Ta5CrFe4 [P4/mmm, #123]
functional: DFT (r2SCAN)
Fermi-level DOS projected onto Ta 5d orbitals (per eV per Ta atom): 0.49
Fermi-level DOS projected onto Cr 3d orbitals (per eV per Cr atom): 0.74
Fermi-level DOS projected onto Fe 3d orbitals (per eV per Fe atom): 0.44

YNi2Al [Pmmn, #59]
functional: DFT (r2SCAN)
Fermi-level DOS projected onto Y 4d orbitals (per eV per Y atom): 0.61
Fermi-level DOS projected onto Ni 3d orbitals (per eV per Ni atom): 0.48
Fermi-level DOS projected onto Al 3p orbitals (per eV per Al atom): 0.49

BiRhTe [P21/c, #14]
functional: DFT (r2SCAN)
Fermi-level DOS projected onto Bi 6s orbitals (per eV per Bi atom): 0.033
Fermi-level DOS projected onto Bi 6p orbitals (per eV per Bi atom): 0.16
Fermi-level DOS projected onto Rh 4d orbitals (per eV per Rh atom): 0.26
Fermi-level DOS projected onto Te 5s orbitals (per eV per Te atom): 0.029
Fermi-level DOS projected onto Te 5p orbitals (per eV per Te atom): 0.18

BaRhAuBi2 [P21/m, #11]
functional: r²SCAN+rVV10
Fermi-level DOS projected onto Ba 5d orbitals (per eV per Ba atom): 0.28
Fermi-level DOS projected onto Rh 4d orbitals (per eV per Rh atom): 0.63
Fermi-level DOS projected onto Au 5d orbitals (per eV per Au atom): 0.081
Fermi-level DOS projected onto Bi 6s orbitals (per eV per Bi atom): 0.043
Fermi-level DOS projected onto Bi 6p orbitals (per eV per Bi atom): 0.42